Relaxed structures from a DFT study of Cl on C's site at the Si core of the Frank partial of vacancy type in SiC (P63mc)

They can include metastable forms and reference structures, such as a clean host or a free molecule. Learned potentials proposed many of the starting structures, and made any amorphous part.

The defect in the perfect supercell (C383ClSi384, charge +2, net moment 1 μB), relaxed in r2SCAN:
768
Lattice="15.992 -20.1532 0 15.992 20.1532 0 0 0 12.3107" pbc="T T T"
Cl 15.992 -18.306 0.006
C 17.792 -15.724 -0.001
Si 15.989 -15.118 0.006
C 10.658 -13.223 0.001
C 15.994 -13.239 -0.001
C 21.326 -13.225 0
Si 14.212 -12.585 0.001
Si 19.555 -12.584 0.001
C 8.883 -10.7 0
C 14.217 -10.699 0
C 19.548 -10.698 0
Si 10.658 -10.071 0
Si 15.992 -10.069 0
Si 21.327 -10.073 0
C 10.661 -8.186 0
C 15.992 -8.186 0
C 21.323 -8.188 0
Si 7.11 -7.56 0
Si 12.438 -7.554 0
Si 17.77 -7.553 0
Si 23.1 -7.557 0
C 7.111 -5.665 0
C 12.439 -5.662 0
C 17.769 -5.662 0
C 23.099 -5.664 0
Si 5.337 -5.048 0
Si 10.664 -5.039 0
Si 15.992 -5.037 0
Si 21.321 -5.039 0
Si 26.649 -5.046 0
C 5.336 -3.155 -0.001
C 10.663 -3.151 0
C 21.322 -3.151 0
C 26.65 -3.154 0
C 15.992 -3.15 0
Si 3.566 -2.538 -0.001
Si 8.89 -2.521 0
Si 14.217 -2.519 0
Si 19.544 -2.519 0
Si 24.87 -2.522 0
C 8.887 -0.625 -0.001
C 14.216 -0.625 0
C 19.545 -0.625 0
C 24.876 -0.625 0
Si 10.667 -0.002 0
Si 15.993 -0.001 0
Si 21.319 -0.001 0.001
Si 26.646 -0.001 0.003
C 10.665 1.887 0
C 15.992 1.887 0
C 21.319 1.887 0.001
C 26.647 1.89 -0.001
Si 7.13 2.52 -0.001
Si 12.443 2.518 0
Si 17.768 2.518 0.001
Si 23.092 2.519 0.002
Si 28.407 2.532 0.004
C 7.113 4.413 -0.001
C 12.44 4.413 0
C 17.768 4.413 0
C 23.096 4.414 0.001
C 28.428 4.422 0.003
Si 5.346 5.046 0
Si 10.667 5.037 0
Si 15.992 5.035 0
Si 21.318 5.037 0.001
Si 26.637 5.045 0.003
C 10.663 6.925 0
C 15.992 6.925 0
C 21.321 6.926 0
Si 8.889 7.558 0
Si 14.216 7.554 0
Si 19.544 7.555 0
Si 24.869 7.561 0.001
C 14.215 9.45 0
C 8.885 9.451 0
C 19.546 9.45 0
Si 10.662 10.073 0
Si 15.992 10.069 0
Si 21.323 10.072 0
C 10.661 11.962 0
C 15.992 11.961 0
C 21.325 11.961 0
Si 12.436 12.587 0
Si 17.77 12.585 0
C 12.436 14.484 0
C 17.771 14.487 -0.001
Si 15.993 15.092 -0.001
Si 14.175 17.574 -0.001
Si 13.294 -15.073 1.548
C 13.319 -13.206 1.541
C 18.661 -13.217 1.541
Si 11.537 -12.581 1.541
Si 16.883 -12.585 1.541
C 11.547 -10.693 1.539
C 16.881 -10.698 1.537
C 22.212 -10.7 1.539
Si 7.994 -10.076 1.54
Si 13.325 -10.07 1.54
Si 18.66 -10.07 1.539
C 7.997 -8.188 1.539
C 13.327 -8.186 1.539
C 18.658 -8.187 1.539
C 23.988 -8.189 1.539
Si 9.773 -7.556 1.539
Si 15.104 -7.553 1.539
Si 20.435 -7.555 1.539
Si 25.764 -7.561 1.539
C 9.774 -5.662 1.539
C 15.104 -5.661 1.539
C 20.434 -5.662 1.539
C 25.764 -5.666 1.539
Si 8 -5.042 1.539
Si 13.328 -5.037 1.539
Si 18.657 -5.037 1.539
Si 23.985 -5.041 1.539
C 2.679 -3.166 1.541
C 7.999 -3.152 1.538
C 13.328 -3.15 1.539
C 18.657 -3.15 1.539
C 23.986 -3.152 1.539
C 29.31 -3.165 1.546
Si 6.227 -2.525 1.539
Si 11.553 -2.519 1.539
Si 16.88 -2.518 1.539
Si 22.207 -2.52 1.539
Si 27.527 -2.529 1.542
C 6.223 -0.627 1.539
C 11.552 -0.625 1.539
C 16.88 -0.625 1.539
C 22.209 -0.625 1.539
C 27.536 -0.632 1.541
Si 2.69 -0.022 1.536
Si 8.006 -0.003 1.539
Si 13.33 -0.001 1.539
Si 18.656 -0.001 1.539
Si 23.982 -0.001 1.54
C 8.003 1.887 1.54
C 13.328 1.887 1.539
C 18.656 1.887 1.539
C 23.983 1.887 1.539
C 29.262 1.86 1.533
Si 9.783 2.519 1.539
Si 15.105 2.518 1.539
Si 20.43 2.519 1.54
Si 25.753 2.521 1.544
C 4.451 4.416 1.541
C 9.776 4.413 1.539
C 15.104 4.413 1.539
C 20.433 4.413 1.54
C 25.76 4.416 1.541
Si 8.005 5.04 1.54
Si 13.329 5.036 1.539
Si 18.655 5.036 1.539
Si 23.979 5.039 1.54
C 7.998 6.926 1.539
C 13.327 6.925 1.539
C 18.657 6.925 1.539
C 23.985 6.927 1.54
Si 6.226 7.562 1.54
Si 11.552 7.555 1.539
Si 16.88 7.554 1.539
Si 22.207 7.557 1.54
C 16.881 9.45 1.539
C 11.55 9.45 1.539
C 22.211 9.451 1.539
Si 7.999 10.076 1.539
Si 13.327 10.07 1.539
Si 18.658 10.07 1.539
C 13.327 11.962 1.539
C 18.659 11.962 1.539
Si 15.104 12.585 1.539
Si 20.438 12.587 1.539
C 15.103 14.487 1.538
C 20.439 14.484 1.538
Si 13.32 15.094 1.543
Si 18.666 15.093 1.541
C 15.091 -15.698 1.559
Si 18.678 -15.087 1.564
C 0.906 -0.662 1.558
Si 29.301 -0.018 1.553
C 2.694 1.881 1.551
Si 4.498 2.525 1.556
Si 16.902 17.573 1.571
Si 14.806 -17.44 2.049
C 16.028 -18.295 3.115
Si 17.779 -17.621 3.091
C 17.769 -15.732 3.078
Si 16 -15.072 3.104
C 10.656 -13.22 3.079
C 15.995 -13.205 3.084
C 21.326 -13.224 3.078
Si 14.211 -12.58 3.084
Si 19.554 -12.584 3.083
C 8.883 -10.699 3.078
C 14.215 -10.694 3.079
C 19.547 -10.697 3.079
Si 10.658 -10.072 3.079
Si 15.992 -10.069 3.079
Si 21.326 -10.073 3.078
C 10.661 -8.186 3.079
C 15.993 -8.186 3.078
C 21.323 -8.187 3.078
Si 7.109 -7.56 3.078
Si 12.438 -7.554 3.078
Si 17.77 -7.553 3.078
Si 23.1 -7.557 3.078
C 7.11 -5.664 3.078
C 12.439 -5.662 3.078
C 17.769 -5.661 3.078
C 23.099 -5.663 3.078
Si 5.336 -5.046 3.079
Si 10.664 -5.039 3.078
Si 15.993 -5.037 3.078
Si 21.322 -5.038 3.078
Si 26.649 -5.047 3.079
C 5.335 -3.153 3.078
C 10.663 -3.151 3.078
C 21.322 -3.151 3.078
C 26.649 -3.156 3.08
C 15.992 -3.15 3.078
Si 3.565 -2.53 3.084
Si 8.89 -2.521 3.078
Si 14.217 -2.519 3.078
Si 19.544 -2.519 3.078
Si 24.87 -2.522 3.079
C 3.557 -0.627 3.077
C 8.887 -0.626 3.078
C 14.216 -0.625 3.078
C 19.545 -0.625 3.078
C 24.872 -0.627 3.079
C 30.207 -0.631 3.079
Si 5.343 -0.007 3.08
Si 10.667 -0.002 3.078
Si 15.993 -0.001 3.078
Si 21.319 -0.001 3.078
Si 26.642 -0.002 3.083
C 5.346 1.884 3.087
C 10.665 1.887 3.078
C 15.992 1.887 3.078
C 21.319 1.887 3.078
C 26.634 1.888 3.088
Si 7.127 2.52 3.082
Si 12.443 2.518 3.078
Si 17.768 2.518 3.078
Si 23.092 2.519 3.079
Si 28.405 2.526 3.106
C 7.113 4.414 3.079
C 12.44 4.413 3.078
C 17.768 4.413 3.078
C 23.096 4.413 3.079
C 28.416 4.423 3.082
Si 5.345 5.045 3.084
Si 10.667 5.037 3.078
Si 15.992 5.035 3.078
Si 21.318 5.037 3.078
Si 26.635 5.048 3.082
C 10.663 6.925 3.078
C 15.992 6.925 3.078
C 21.321 6.926 3.078
Si 8.889 7.558 3.078
Si 14.216 7.554 3.078
Si 19.544 7.555 3.078
Si 24.869 7.562 3.079
C 14.215 9.449 3.078
C 8.885 9.451 3.078
C 19.546 9.45 3.078
Si 10.662 10.073 3.078
Si 15.992 10.069 3.078
Si 21.322 10.073 3.078
C 10.661 11.962 3.078
C 15.992 11.961 3.078
C 21.324 11.962 3.078
Si 12.437 12.587 3.079
Si 17.77 12.585 3.079
C 12.436 14.483 3.08
C 17.77 14.484 3.078
Si 15.992 15.093 3.083
C 15.99 16.987 3.087
Si 14.21 17.619 3.082
Si 15.987 20.134 3.093
Si 15.081 -17.624 4.628
C 15.106 -15.729 4.627
Si 13.319 -15.106 4.62
Si 18.667 -15.106 4.622
C 13.325 -13.222 4.619
C 18.66 -13.222 4.618
Si 11.544 -12.589 4.618
Si 16.887 -12.577 4.623
C 11.549 -10.698 4.617
C 16.883 -10.692 4.619
C 22.212 -10.7 4.617
Si 7.994 -10.076 4.617
Si 13.324 -10.069 4.618
Si 18.66 -10.068 4.618
C 7.997 -8.188 4.617
C 13.327 -8.185 4.617
C 18.659 -8.185 4.617
C 23.988 -8.189 4.617
Si 9.773 -7.556 4.617
Si 15.104 -7.553 4.617
Si 20.436 -7.554 4.617
Si 25.764 -7.561 4.617
C 9.774 -5.662 4.617
C 15.104 -5.661 4.617
C 20.434 -5.662 4.617
C 25.763 -5.666 4.617
Si 8 -5.041 4.617
Si 13.328 -5.037 4.617
Si 18.657 -5.037 4.617
Si 23.985 -5.041 4.617
C 2.668 -3.155 4.617
C 7.999 -3.152 4.616
C 13.328 -3.15 4.617
C 18.657 -3.15 4.617
C 23.986 -3.152 4.617
C 29.317 -3.156 4.617
Si 6.227 -2.524 4.618
Si 11.553 -2.519 4.616
Si 16.88 -2.518 4.617
Si 22.207 -2.52 4.617
Si 27.535 -2.526 4.617
C 0.892 -0.634 4.618
C 6.222 -0.627 4.617
C 11.552 -0.625 4.616
C 16.88 -0.625 4.617
C 22.208 -0.626 4.617
C 27.537 -0.63 4.617
Si 2.669 -0.003 4.617
Si 8.004 -0.003 4.617
Si 13.33 -0.001 4.616
Si 18.656 -0.001 4.617
Si 23.98 -0.002 4.618
Si 29.306 -0.009 4.626
C 2.673 1.889 4.616
C 8.003 1.886 4.618
C 13.329 1.887 4.616
C 18.655 1.887 4.617
C 23.977 1.887 4.62
C 29.303 1.873 4.637
Si 4.454 2.522 4.622
Si 9.782 2.519 4.617
Si 15.105 2.518 4.617
Si 20.43 2.518 4.617
Si 25.746 2.521 4.622
C 4.446 4.415 4.617
C 9.777 4.413 4.617
C 15.104 4.412 4.617
C 20.432 4.413 4.617
C 25.758 4.415 4.62
Si 8.005 5.04 4.618
Si 13.329 5.036 4.616
Si 18.655 5.036 4.617
Si 23.979 5.04 4.619
C 7.999 6.926 4.617
C 13.328 6.924 4.616
C 18.657 6.925 4.617
C 23.985 6.927 4.618
Si 6.226 7.562 4.618
Si 11.552 7.555 4.617
Si 16.88 7.554 4.617
Si 22.207 7.557 4.617
C 11.55 9.45 4.617
C 16.881 9.449 4.616
C 22.211 9.451 4.617
Si 7.998 10.077 4.617
Si 13.327 10.07 4.617
Si 18.658 10.07 4.617
C 13.326 11.96 4.617
C 18.659 11.961 4.617
Si 15.102 12.585 4.617
Si 20.436 12.59 4.617
C 15.101 14.482 4.618
C 20.436 14.487 4.616
Si 13.324 15.104 4.618
Si 18.661 15.104 4.617
Si 16.885 17.62 4.624
C 15.996 -18.269 6.154
Si 17.772 -17.629 6.152
C 17.771 -15.736 6.156
Si 15.998 -15.099 6.157
C 10.659 -13.226 6.156
C 15.995 -13.217 6.159
C 21.326 -13.225 6.156
Si 14.214 -12.586 6.156
Si 19.553 -12.587 6.155
C 8.884 -10.7 6.156
C 14.216 -10.697 6.156
C 19.548 -10.698 6.156
Si 10.659 -10.074 6.156
Si 15.992 -10.067 6.157
Si 21.326 -10.073 6.156
C 10.662 -8.187 6.156
C 15.992 -8.184 6.156
C 21.323 -8.187 6.156
Si 7.109 -7.559 6.155
Si 12.438 -7.554 6.156
Si 17.77 -7.552 6.156
Si 23.1 -7.557 6.155
C 7.109 -5.664 6.155
C 12.439 -5.662 6.156
C 17.769 -5.661 6.156
C 23.099 -5.664 6.155
Si 5.334 -5.044 6.155
Si 10.664 -5.039 6.155
Si 15.992 -5.037 6.156
Si 21.321 -5.038 6.156
Si 26.65 -5.045 6.155
C 5.333 -3.152 6.155
C 10.664 -3.151 6.155
C 21.321 -3.151 6.156
C 26.651 -3.154 6.155
C 15.992 -3.15 6.156
Si 3.561 -2.525 6.154
Si 8.89 -2.521 6.155
Si 14.217 -2.519 6.155
Si 19.544 -2.519 6.156
Si 24.871 -2.522 6.155
C 3.556 -0.625 6.154
C 8.888 -0.626 6.154
C 14.216 -0.625 6.155
C 19.544 -0.625 6.156
C 24.872 -0.626 6.156
C 30.209 -0.631 6.156
Si 5.338 -0.003 6.154
Si 10.667 -0.002 6.155
Si 15.993 -0.001 6.155
Si 21.318 -0.001 6.156
Si 26.643 -0.003 6.155
C 5.337 1.886 6.155
C 10.666 1.887 6.155
C 15.992 1.887 6.155
C 21.317 1.887 6.157
C 26.64 1.887 6.159
Si 7.119 2.52 6.155
Si 12.444 2.518 6.155
Si 17.768 2.518 6.156
Si 23.088 2.519 6.156
Si 28.409 2.516 6.158
C 7.112 4.414 6.155
C 12.441 4.413 6.155
C 17.768 4.413 6.156
C 23.095 4.413 6.157
C 28.425 4.412 6.157
Si 5.341 5.043 6.155
Si 10.667 5.037 6.155
Si 15.992 5.035 6.155
Si 21.317 5.037 6.156
Si 26.644 5.041 6.156
C 10.663 6.925 6.155
C 15.992 6.924 6.155
C 21.321 6.926 6.156
Si 8.889 7.558 6.155
Si 14.216 7.554 6.155
Si 19.544 7.555 6.156
Si 24.871 7.56 6.156
C 14.215 9.449 6.155
C 19.546 9.45 6.155
C 8.885 9.451 6.155
Si 10.663 10.073 6.155
Si 15.993 10.069 6.155
Si 21.322 10.073 6.155
C 10.661 11.962 6.155
C 15.993 11.96 6.155
C 21.323 11.963 6.155
Si 12.437 12.588 6.155
Si 17.77 12.587 6.155
C 12.436 14.486 6.155
C 17.77 14.486 6.155
Si 15.992 15.101 6.155
C 15.991 16.995 6.155
Si 14.214 17.624 6.155
Si 15.989 20.146 6.152
Si 15.094 -17.628 7.651
C 15.103 -15.736 7.693
Si 13.318 -15.106 7.689
Si 18.669 -15.105 7.686
C 13.326 -13.224 7.695
C 18.66 -13.222 7.694
Si 11.544 -12.59 7.694
Si 16.886 -12.58 7.691
C 11.55 -10.699 7.695
C 16.883 -10.694 7.695
C 22.213 -10.7 7.694
Si 7.995 -10.077 7.694
Si 13.325 -10.07 7.694
Si 18.66 -10.069 7.694
C 7.997 -8.189 7.694
C 13.327 -8.186 7.695
C 18.658 -8.185 7.695
C 23.988 -8.189 7.694
Si 9.773 -7.557 7.694
Si 15.104 -7.553 7.695
Si 20.435 -7.554 7.694
Si 25.764 -7.561 7.694
C 9.774 -5.663 7.694
C 15.104 -5.661 7.695
C 20.434 -5.662 7.695
C 25.763 -5.665 7.694
Si 8 -5.041 7.694
Si 13.328 -5.037 7.695
Si 18.657 -5.037 7.695
Si 23.985 -5.041 7.694
C 2.668 -3.154 7.692
C 8 -3.152 7.693
C 13.328 -3.15 7.694
C 18.657 -3.15 7.695
C 23.986 -3.152 7.694
C 29.316 -3.157 7.692
Si 6.227 -2.524 7.691
Si 11.553 -2.519 7.694
Si 16.88 -2.519 7.695
Si 22.207 -2.52 7.694
Si 27.536 -2.526 7.692
C 0.891 -0.629 7.692
C 6.224 -0.628 7.691
C 11.552 -0.625 7.694
C 16.88 -0.625 7.695
C 22.208 -0.626 7.695
C 27.539 -0.627 7.694
Si 2.67 -0.004 7.691
Si 8.005 -0.003 7.692
Si 13.33 -0.001 7.694
Si 18.655 -0.001 7.695
Si 23.98 -0.002 7.694
Si 29.309 -0.007 7.686
C 2.669 1.888 7.694
C 8.004 1.886 7.691
C 13.329 1.887 7.694
C 18.655 1.887 7.695
C 23.978 1.887 7.695
C 29.313 1.887 7.695
Si 4.454 2.522 7.688
Si 9.783 2.519 7.692
Si 15.105 2.518 7.694
Si 20.429 2.518 7.695
Si 25.744 2.521 7.691
C 4.447 4.415 7.694
C 9.777 4.413 7.694
C 15.104 4.412 7.694
C 20.432 4.413 7.695
C 25.759 4.414 7.695
Si 8.005 5.04 7.692
Si 13.329 5.036 7.694
Si 18.655 5.036 7.695
Si 23.979 5.04 7.695
C 7.999 6.926 7.694
C 13.328 6.924 7.694
C 18.657 6.925 7.695
C 23.986 6.927 7.695
Si 6.226 7.562 7.693
Si 11.552 7.555 7.694
Si 16.88 7.554 7.694
Si 22.207 7.557 7.694
C 11.55 9.45 7.694
C 16.881 9.449 7.694
C 22.211 9.451 7.694
Si 7.999 10.076 7.694
Si 13.327 10.07 7.694
Si 18.658 10.07 7.694
C 13.326 11.96 7.693
C 18.659 11.961 7.693
Si 15.102 12.584 7.692
Si 20.436 12.59 7.694
C 15.101 14.482 7.691
C 20.436 14.488 7.694
Si 13.323 15.103 7.692
Si 18.661 15.104 7.692
Si 16.885 17.621 7.685
C 15.999 -18.273 9.207
Si 17.782 -17.616 9.216
C 17.771 -15.73 9.232
Si 16.003 -15.084 9.209
C 10.659 -13.224 9.233
C 15.993 -13.215 9.232
C 21.326 -13.224 9.232
Si 14.211 -12.584 9.229
Si 19.555 -12.584 9.228
C 8.884 -10.7 9.233
C 14.215 -10.697 9.233
C 19.548 -10.697 9.233
Si 10.659 -10.073 9.233
Si 15.992 -10.069 9.233
Si 21.326 -10.073 9.233
C 10.662 -8.187 9.233
C 15.992 -8.186 9.234
C 21.323 -8.187 9.233
Si 7.109 -7.56 9.233
Si 12.438 -7.554 9.233
Si 17.77 -7.553 9.233
Si 23.1 -7.557 9.233
C 7.11 -5.664 9.232
C 12.439 -5.662 9.233
C 17.769 -5.662 9.233
C 23.099 -5.663 9.233
Si 5.336 -5.046 9.231
Si 10.664 -5.039 9.233
Si 15.992 -5.037 9.233
Si 21.321 -5.038 9.233
Si 26.649 -5.046 9.232
C 5.336 -3.153 9.231
C 10.664 -3.151 9.233
C 21.322 -3.151 9.233
C 26.65 -3.153 9.231
C 15.992 -3.15 9.233
Si 3.566 -2.531 9.225
Si 8.89 -2.521 9.232
Si 14.217 -2.519 9.233
Si 19.544 -2.519 9.233
Si 24.869 -2.523 9.232
C 3.559 -0.628 9.23
C 8.888 -0.626 9.232
C 14.216 -0.625 9.233
C 19.544 -0.625 9.234
C 24.873 -0.627 9.234
C 30.206 -0.633 9.229
Si 5.345 -0.008 9.228
Si 10.668 -0.002 9.232
Si 15.993 -0.001 9.233
Si 21.318 -0.001 9.234
Si 26.642 -0.007 9.23
C 5.348 1.883 9.22
C 10.665 1.887 9.232
C 15.992 1.887 9.233
C 21.318 1.887 9.234
C 26.635 1.884 9.231
Si 7.129 2.52 9.227
Si 12.444 2.518 9.233
Si 17.767 2.518 9.234
Si 23.09 2.519 9.234
Si 28.385 2.525 9.205
C 7.114 4.413 9.232
C 12.44 4.413 9.233
C 17.768 4.413 9.233
C 23.096 4.413 9.234
C 28.423 4.416 9.232
Si 5.346 5.045 9.226
Si 10.667 5.037 9.232
Si 15.992 5.035 9.233
Si 21.317 5.037 9.234
Si 26.637 5.045 9.232
C 10.663 6.925 9.233
C 15.992 6.925 9.233
C 21.321 6.926 9.233
Si 8.889 7.558 9.232
Si 14.216 7.554 9.233
Si 19.544 7.555 9.233
Si 24.87 7.561 9.233
C 14.215 9.449 9.233
C 8.885 9.451 9.233
C 19.546 9.45 9.233
Si 10.662 10.073 9.233
Si 15.992 10.069 9.233
Si 21.322 10.072 9.233
C 10.661 11.962 9.233
C 15.992 11.961 9.232
C 21.324 11.962 9.232
Si 12.436 12.586 9.231
Si 17.77 12.585 9.231
C 12.435 14.483 9.23
C 17.77 14.484 9.231
Si 15.991 15.091 9.226
C 15.989 16.986 9.221
Si 14.21 17.615 9.226
Si 15.982 20.13 9.213
Si 14.934 -17.521 10.479
Si 18.68 -15.085 10.749
C 0.907 -0.662 10.743
Si 4.5 2.524 10.75
Si 16.903 17.572 10.735
C 15.093 -15.723 10.755
Si 13.293 -15.086 10.772
C 13.323 -13.217 10.772
C 18.662 -13.216 10.771
Si 11.539 -12.585 10.772
Si 16.883 -12.586 10.771
C 11.549 -10.697 10.773
C 16.881 -10.699 10.774
C 22.212 -10.7 10.772
Si 7.994 -10.077 10.772
Si 13.325 -10.071 10.772
Si 18.66 -10.071 10.772
C 7.997 -8.189 10.772
C 13.327 -8.187 10.773
C 18.658 -8.187 10.772
C 23.988 -8.189 10.772
Si 9.773 -7.556 10.772
Si 15.104 -7.553 10.772
Si 20.435 -7.555 10.772
Si 25.764 -7.561 10.771
C 9.774 -5.662 10.772
C 15.104 -5.661 10.772
C 20.434 -5.662 10.772
C 25.764 -5.665 10.771
Si 8 -5.042 10.771
Si 13.328 -5.037 10.772
Si 18.657 -5.037 10.772
Si 23.985 -5.041 10.772
C 2.679 -3.166 10.768
C 7.999 -3.152 10.771
C 13.328 -3.15 10.772
C 18.657 -3.15 10.772
C 23.986 -3.151 10.772
C 29.31 -3.166 10.763
Si 6.227 -2.525 10.77
Si 11.553 -2.519 10.772
Si 16.88 -2.518 10.772
Si 22.207 -2.52 10.772
Si 27.529 -2.529 10.77
C 6.224 -0.627 10.77
C 11.552 -0.625 10.771
C 16.88 -0.625 10.772
C 22.209 -0.625 10.773
C 27.54 -0.627 10.772
Si 2.693 -0.023 10.77
Si 8.007 -0.003 10.77
Si 13.33 -0.001 10.772
Si 18.656 -0.001 10.772
Si 23.981 -0.002 10.773
Si 29.306 -0.021 10.754
C 2.695 1.88 10.751
C 8.003 1.887 10.769
C 13.328 1.887 10.772
C 18.656 1.887 10.773
C 23.982 1.887 10.773
C 29.293 1.882 10.761
Si 9.784 2.519 10.771
Si 15.105 2.518 10.772
Si 20.43 2.519 10.773
Si 25.748 2.522 10.774
C 4.451 4.415 10.768
C 9.777 4.413 10.771
C 15.104 4.413 10.772
C 20.432 4.413 10.773
C 25.761 4.415 10.773
Si 8.005 5.04 10.771
Si 13.329 5.036 10.772
Si 18.655 5.036 10.772
Si 23.979 5.04 10.773
C 7.998 6.926 10.772
C 13.327 6.925 10.772
C 18.657 6.925 10.772
C 23.986 6.927 10.772
Si 6.226 7.562 10.771
Si 11.552 7.555 10.772
Si 16.88 7.554 10.772
Si 22.207 7.557 10.772
C 16.881 9.45 10.772
C 11.55 9.45 10.772
C 22.211 9.451 10.772
Si 7.999 10.076 10.772
Si 13.327 10.07 10.771
Si 18.658 10.07 10.772
C 13.326 11.961 10.771
C 18.659 11.962 10.771
Si 15.103 12.585 10.771
Si 20.438 12.587 10.771
C 15.103 14.486 10.771
C 20.44 14.484 10.771
Si 13.32 15.093 10.767
Si 18.666 15.092 10.768
C 30.182 -0.661 12.308
C 3.562 -0.633 12.309
Si 5.35 -0.007 12.309
C 5.344 1.887 12.309
Si 2.121 2.632 12.307
C 15.993 17.016 12.308
Si 15.994 19.689 12.306
